Calculated properties

| compound | symmetry | case | theory | remark | result |
|---|---|---|---|---|---|
| diamond cubic elemental silicon | Fd-3m | Se–Ga defect pair (Se<sub>Si</sub>–Ga<sub>Si</sub>), charge +1, atom: Si with 3 Si at 2.35 to 2.36 Å and 1 Se at 2.46 Å, 2.5 Å from the defect | HSE06 ΔSCF on r2SCAN geometries | such values missed their lab check; one k-point can split like atoms by about 0.3 eV; the frozen core may make Si's shifts 10 to 20% too large | Si 2p core-level shift relative to the perfect crystal 1.23 eV |
| SiO<sub>2</sub>/4H-SiC structure with polar interfaces | - | Si atom (bonded to 2 O at 1.63 to 1.64 Å and 1 C at 1.91 Å; 1.8 Å from the defect's centre; 1.2 Å into the amorphous SiO2 from the interface at the C face (000-1) of 4H-SiC) at an O vacancy (charge -1; spin moment 1 μB; 1.7 Å into the amorphous SiO2 from the interface at the C face (000-1) of 4H-SiC) in a stack | r2SCAN ΔSCF on HSE06 geometries | atoms' shifts narrowly missed their lab check; one small model of the interface; the mean of any spin-split line; includes a move of the unpaired electrons, which photoemission may not show; the frozen core made Si's shifts 12% too large in test molecules; includes this model's interface dipole | ΔE<sub>B</sub>(Si 2p) relative to the mean E<sub>B</sub> inside the 4H-SiC without the defect -0.49 eV |